DFT results

Mg3LaZr2 [P4/mmm] | DFT-PBEsol (remark: without LO-TO splitting) | highest zone-center phonon 256 cm-1
Mo3Pt5 [P4/mmm] | MEAM (force field) (remark: doubtful: it relaxed to a cell whose proportions differ from the given one's by over 8%) | volume 15 Å³/atom